Relaxed structures from a DFT study of a free-standing (001) film of 6 cation layers cut from anatase (I41/amd) TiO2; 2×2 cell, with 2 × (O added as a peroxide) on each face per 57 Å² cell

They can include metastable forms, forms that only their symmetry keeps from distorting, and reference structures, such as a clean host or a free molecule. Many lattices were held, and may come from another functional. Learned potentials proposed many of the starting structures, and made any amorphous part.

A film (52 O and 24 Ti atoms), relaxed in r2SCAN+rVV10:
76
Lattice="7.5494 0 0 0 7.5494 0 0 0 28.8" pbc="T T F"
O 3.771 1.009 7.008
O 7.546 1.009 7.008
O 3.771 5.54 7.871
O 7.546 5.54 7.871
O 3.771 2.032 7.981
O 7.545 2.032 7.981
Ti 3.771 7.288 8.39
Ti 7.546 7.288 8.39
Ti 3.771 3.817 8.532
Ti 7.546 3.817 8.532
O 1.884 7.434 8.829
O 5.658 7.434 8.829
O 1.884 3.842 8.896
O 5.658 3.843 8.896
O 3.771 3.785 10.444
O 7.546 3.785 10.444
O 3.771 7.523 10.377
O 7.546 7.523 10.377
Ti 1.883 0.012 10.776
Ti 5.658 0.012 10.776
Ti 1.883 3.788 10.862
Ti 5.658 3.788 10.863
O 1.884 1.886 11.213
O 5.658 1.886 11.213
O 1.883 5.667 11.237
O 5.658 5.667 11.237
O 1.883 0.006 12.799
O 5.658 0.006 12.798
O 1.883 3.775 12.816
O 5.658 3.775 12.817
Ti 1.883 1.874 13.205
Ti 5.658 1.873 13.205
Ti 1.883 5.683 13.207
Ti 5.658 5.684 13.207
O 3.771 1.888 13.606
O 7.545 1.888 13.606
O 3.771 5.669 13.605
O 7.545 5.669 13.605
O 1.883 1.891 15.186
O 5.658 1.881 15.186
O 1.883 5.666 15.191
O 5.658 5.676 15.191
Ti 3.771 1.892 15.587
Ti 7.546 1.892 15.587
Ti 3.771 5.666 15.589
Ti 7.545 5.666 15.589
O 0.003 0.008 15.99
O 3.764 0.008 15.99
O 3.778 3.776 15.988
O 7.538 3.776 15.988
O 3.771 1.892 17.582
O 7.546 1.892 17.582
O 3.771 5.666 17.56
O 7.546 5.666 17.56
Ti 0.03 0.004 17.977
Ti 3.738 0.004 17.977
Ti 3.805 3.779 17.977
Ti 7.512 3.779 17.977
O 1.884 3.788 18.392
O 5.659 3.808 18.378
O 1.884 7.525 18.379
O 5.659 7.546 18.392
O 3.788 3.863 19.936
O 7.529 3.864 19.936
O 0.013 7.468 19.936
O 3.755 7.468 19.936
Ti 1.884 3.832 20.279
Ti 5.659 7.502 20.279
Ti 5.659 4.022 20.396
Ti 1.884 7.312 20.396
O 5.659 1.756 20.803
O 1.883 2.026 20.8
O 1.884 5.571 20.919
O 5.658 5.762 20.92
O 1.884 1.017 21.792
O 5.658 2.768 21.792
